## GaAg2BS4 [C2]
HSE06 results
hole mass (harmonic mean over directions): 0.809 m_e

## Y8Sb3Te4S [R-3m], Mn_Sb, 1 in every 6 substituted
MS0 results
remark: doubtful: it includes the strain energy of another functional's geometry
substitution energy: 3.8 eV

## HfGe [Fm-3m], V_Hf (q = 0), periodic cell with 32 atoms
LDA results
density of states within about 0.4 eV of the Fermi level: 0.327 states/eV per atom

## ZnIrCrTi(1 1 0) surface [F-43m], film thickness 8.5 Å
PBEsol results
mean distance to the nearest neighbour: 2.516 Å
distance between the film's outermost nuclei: 6.981 Å
shortest distance between two atoms: 2.431 Å

## Rh6WMg [P4/mmm], V_Rh (q = 0) (site 1 of 2), supercell size: 32 atoms, reference: pure elements
OFR2 results
remark: doubtful: it includes the strain energy of another functional's geometry
defect formation energy: 2.5 eV

## MnCr2(0001) surface [P-3m1], film thickness 12.2 Å
r²SCAN results
remark: doubtful
density of states within about 0.2 eV of the Fermi level: 1.150 states/eV per atom

## Co2IrHf2, slab model of the (100) surface, ca. 10 Å thick, in the ordered crystal's own setting, outermost Co sites occupied by Fe
PBEsol results
net moment: 0.4 μB per atom

## plattnerite (PbO2), (1 1 0) facet, film thickness 10.6 Å
SevenNet-l3i5 (machine-learned potential) results
surface energy: 0.7 J/m²

## Pd3Ti5 [P4/mmm], V_Pd (q = 0) (site 2 of 2), periodic cell with 32 atoms
LDA results
density of states within about 0.4 eV of the Fermi level: 1.022 states/eV per atom

## Ga2In2BAs5(11-20) surface [R3m], film thickness 8.0 Å
PBEsol results
computed band gap: 0.8 eV

## Sn2Au2LaBa(11-20) surface [P-3m1], film thickness 9.6 Å
N12 results
density of states within about 0.2 eV of the Fermi level: 0.606 states/eV per atom

## Ta2W3TiC6 [P4mm], Si substituting for C (next to 4 Ta and 2 W), 1 in 24
BEEF-vdW results
remark: doubtful: it includes the strain energy of another functional's geometry
substitution energy: 3.8 eV

## Cu2ZnSiSSe3 [Cm]
HSE06 results
shortest distance between two atoms: 2.161 Å

## chalcopyrite MgSiP2 [I-42d], Ru_Mg, 1 in every 10 substituted
WC results
computed widest gap near the Fermi level: 0.265 eV
computed gap between filled and empty levels: 0.265 eV
measured: undoped MgSiP2 (chalcopyrite, I-42d): band gap 2.03 eV (298 K, pseudodirect, E perpendicular to c, photoconductivity)

## BaSe2S(1 0 0) surface [P-42_1m], film thickness 3.5 Å
PBEsol results
ionization potential: 4.3 eV

## Zr3Ir2AuAl3 [P-62m], (10-10) surface, 18.9 Å film
HSE06 results
work function: 3.9 eV

## NbAs [I4_1md], Mn_As, 1 in every 18 substituted
HSE06 results
remark: doubtful: it includes the strain energy of another functional's geometry
substitution energy: 4.5 eV

## PdCsO6I [P312]
PBEsol results
energy of formation: -0.8 eV per atom

## KPO2H2 [C2/c], V_O (q = 0), periodic cell with 24 atoms
MN12-SX results
computed widest gap near the Fermi level: 4.484 eV
computed gap between filled and empty levels: 4.484 eV

## Ba5V5O14 [P-3m1], S substituting for V (site 2 of 3), 1 in 5
r²SCAN results
largest spin moment on one atom: 1.849 μB

## Cd3Se2Te(0 1 0) surface [Fdd2], film thickness 13.2 Å
PBEsol results
computed band gap: 1.1 eV

## CdZnHgSSe2 [P1]
Stillinger-Weber (force field) results
elastic Debye temperature: 241.5 K

## ZrCs2Cl4Br2(0 0 1) surface [C2/m], film thickness 12.2 Å
HSE06 results
computed smallest direct gap: 4.576 eV

## Cu2HfSc3 [P4/mmm], Sc_Hf (q = 0), periodic cell with 24 atoms
LDA results
density of states within about 0.4 eV of the Fermi level: 1.068 states/eV per atom